{"formula": "Sc4PdCu2Al", "sg": "R-3m, No. 166", "xc": "r2SCAN", "remark": "metallic, and in good metals electrons carry most of the heat", "B/G ratio": 2.39, "vl [km/s]": 5.42, "transverse wave speed cT [km/s]": 2.81, "average sound speed v_avg [km/s]": 3.15, "Debye temperature [K]": 358, "minimal lattice thermal conductivity (k_min) [W/m·K]": 0.90}